First-principles data

Within r2SCAN on r2SCAN+rVV10 geometries, an F atom (bonded to C; F-C 1.31 Å; one of 4 alike) of intact adsorbed hexafluorobutadiene on fluorinated monoclinic HfO2(-111), with 18.3 F per nm² (coverage 0.76 per nm²) (remark: the surface is metastable, as it has a lower form) is found to have a F Bader charge (ground state) of -0.65 e, an atoms-in-molecules (AIM) charge on F with the core vacancy present and its charge counted of 0.07 e, a change in adsorbate Bader electron population from the ground state to the core-hole state (overestimates electron transfer) of 0.04 and a spread of initial-state F 1s binding-energy shifts over like sites (maximum minus minimum) of 0.23 eV.